Calculated properties

crystal & symmetry & case & method & result \\
\hline
Na$_{2}$S$_{2}$Zn & Ibam & - & HSE06 & computed E$_{g}$^dir 3.66 eV \\
Ba$_{2}$O$_{4}$Zr & Pbam & - & r2SCAN & r2SCAN high-frequency relative permittivity 4.12 \\
AgGaS$_{4}$Zn$_{2}$ & I$\bar{4}$2m & - & r2SCAN & formation energy from the elements -0.80 eV/atom \\
PtSr$_{2}$Zn$_{3}$ & Fmmm & - & r2SCAN & bulk modulus B$_{0}$ 48 GPa \\
BaLa2Te3 & P-3m1 & (10-13) surface & r2SCAN+rVV10 & surface energy per unit area 0.64 J m⁻² \\
Ca$_{16}$O$_{32}$RuSi$_{7}$ & Cm & - & r2SCAN & computed band gap 1.17 eV \\
KBaGdMo3O12 & C2 & - & r2SCAN & formation energy from the elements -2.67 eV/atom \\
F$_{9}$MoOSb & P$\bar{1}$ & non-spin-polarized & r2SCAN+rVV10 & calculated density 3.97 g/cm³; cohesive energy 4.18 eV/atom \\